Within DFT (r2SCAN), CsReO2Cl4 in P21/c, #14 is found to have an energy offset between the first and second valence bands of 0.00 eV.

Within DFT (r2SCAN), MgIn2F4 in I4/mmm, #139 is found to have an energy offset between the first and second valence bands of 0.15 eV.

Rb2CeI4Cl2 in C2/m, #12 was studied in r2SCAN+rVV10, where its energy offset between the first and second valence bands equals 0.01 eV.

Within DFT (r2SCAN), CsCaVO4 in P21/m, #11 is found to have an energy offset between the first and second valence bands of 0.00 eV.

NaAg2ScBr6 in R3 was studied in r2SCAN+rVV10, where its energy offset between the first and second valence bands equals 0.00 eV.

Within r2SCAN+rVV10, SiI3 in R-3 is found to have an energy offset between the first and second valence bands of 0.01 eV.

Within r2SCAN+rVV10, C10H10N2O2 in P21/c is found to have an energy offset between the first and second valence bands of 0.00 eV.

thallium niobate (TlNbO3) in R-3, #148 was studied in r2SCAN+rVV10, where its energy offset between the first and second valence bands equals 1.53 eV.